Computed values

AgBa₂ (P31m), neutral vacant Ag site (site 1 of 2), simulation box of 27 atoms
functional: HSE06
mean density of states in a window of roughly ±0.4 eV centred on EF: 0.929 states/eV per atom

Ni₄TiMg (F4̄3m), neutral vacant Mg site, simulation box of 24 atoms
functional: r²SCAN
mean density of states in a window of roughly ±0.4 eV centred on EF: 0.831 states/eV per atom

Hf2V3Co (R-3m)
functional: GGA-PBEsol
remark: doubtful: the average over energy may be far from the value at the Fermi level itself, and can even change the other way
mean density of states in a window of roughly ±0.4 eV centred on EF: 1.016 states/eV per atom

ScCoAl5 (P4/mmm), Au substituting for Co, 1 in 4
functional: GGA-PBEsol
mean density of states in a window of roughly ±0.4 eV centred on EF: 0.325 states/eV per atom

RuMgAs (Pnma)
functional: LAK
mean density of states in a window of roughly ±0.4 eV centred on EF: 0.415 states/eV per atom

Ni₂Y₂Te (P6̄m2)
functional: GAM
mean density of states in a window of roughly ±0.4 eV centred on EF: 0.861 states/eV per atom

SnAlSc₆ (P4/mmm), neutral vacant Sn site, simulation box of 32 atoms
functional: GGA-PBEsol
mean density of states in a window of roughly ±0.4 eV centred on EF: 1.494 states/eV per atom

Ti₂NAs (R3m)
functional: r²SCAN+SOC
mean density of states in a window of roughly ±0.4 eV centred on EF: 0.260 states/eV per atom

Co2Al5 (P63/mmc), Ru substituting for Al (next to 6 Al and 6 Co), 1 in 20
functional: BLYP
mean density of states in a window of roughly ±0.4 eV centred on EF: 0.479 states/eV per atom

Mo₆NbTi (Amm2), neutral vacant Mo site (site 4 of 4), simulation box of 32 atoms
functional: r²SCAN+SOC
mean density of states in a window of roughly ±0.4 eV centred on EF: 0.703 states/eV per atom

Ga₉Ni₂Sr (P6/mmm), In on the Ga site (2-fold site), 1 out of 18
functional: r²SCAN+SOC
mean density of states in a window of roughly ±0.4 eV centred on EF: 0.325 states/eV per atom

Bi₄InTe₇ (P3̄m1)
functional: HSE06+D3(BJ)
mean density of states in a window of roughly ±0.4 eV centred on EF: 0.193 states/eV per atom

TiMn2S6 (P-3m1), P substituting for S (site 2 of 3), 1 in 24
functional: LDA
mean density of states in a window of roughly ±0.4 eV centred on EF: 0.442 states/eV per atom
electron spin polarization in an energy window around EF: -22.63 %
net spin magnetisation per cell: 22.18 Bohr magnetons
highest spin magnetic moment among all atomic sites: 2.899 Bohr magnetons

D022 TaAl3 (I4/mmm)
functional: BEEF-vdW
mean density of states in a window of roughly ±0.4 eV centred on EF: 0.190 states/eV per atom

TaZr₂Se₆, neutral antisite Ta on the Zr sublattice in a sheet, simulation box of 36 atoms
functional: HSE06
mean density of states in a window of roughly ±0.4 eV centred on EF: 0.308 states/eV per atom

Ir3InAl2 (P4/mmm), Si substituting for In, 1 in 4
functional: r²SCAN+SOC
remark: doubtful
mean density of states in a window of roughly ±0.4 eV centred on EF: 0.227 states/eV per atom